Calculated properties

At the RPBE level, N at the Σ7(321)[-111] symmetric tilt GB in bcc W (1.06 solute atoms per nm²) (remark: the same calculation in r2SCAN missed its lab check) shows a segregation energy from its most stable site in bulk W (negative if bound) (most stable site) of -2.14 eV.